DFT results

HSE06 gives Be on Ga's site next to Ge on Ga's site in beta-Ga2O3 (C2/m) (charge +1, spin 1/2, on the Ga site with 4 O at a mean 1.84 Å and the Ga site with 4 O at a mean 1.84 Å, about C1 symmetry, nucleus: Ga with 6 O at 1.94 to 2.09 Å, 4.17 Å from the atom with the most spin) (remark: the isotropic part lacks core polarization) a smallest-magnitude principal value of the ⁶⁹Ga hyperfine tensor of -3.58 MHz, an intermediate-magnitude principal value of the ⁶⁹Ga hyperfine tensor of -4.16 MHz and a largest-magnitude principal value of the ⁶⁹Ga hyperfine tensor of -4.36 MHz.